crystal, space group, case, functional, distance from Ar to Si (the 4 nearest Si) [Å], stretching force constant between Ar and Si (the 4 nearest Si) [eV/Å²], distance from Ar to Si (the 5th to 10th nearest Si) [Å], stretching force constant between Ar and Si (the 5th to 10th nearest Si) [eV/Å²]
diamond cubic Si, Fd-3m, "interstitial Ar, neutral", HSE06 hybrid DFT, 2.52, 4.6, 2.80, 3.0